DFT results

wurtzite BAs | GGA-PBEsol | lowest zone-center optical phonon frequency (negative if imaginary) 130.2 1/cm | average ε$_∞$ 9.716
Se3 Sn2 Te1 [P$\bar{3}$m1, No. 164] | PBE+D3(BJ) | DOS near E$_F$ (about ±0.4 eV) 0.265 states/eV per atom
BaPd5 [P6/mmm] | PET-OMAD-S (machine-learned potential) | V/N 18.8 Å^3/atom
Cr3 Fe1 O6 [R3, No. 146] | rigid-ion Morse (force field) (remark: without LO-TO splitting) | highest phonon wavenumber at q = 0 (without LO–TO splitting) 850 1/cm